isolated slab with 8 metal-atom layers built from bulk P42/nmc ZrO2 in the (110) orientation, indexed with a = 3.6 Å, b = 3.6 Å, c = 5.2 Å, 2 × (O → 2 F) per 26 Å² surface cell on each side
functional: one-shot HSE06 on r2SCAN+rVV10 orbitals and geometries
remark: this method missed its lab check; it may have no barrier to the lower form; only metastable; the k-mesh can miss a band edge
ionization energy from the bulk VBM averaged over both surfaces: 8.93 eV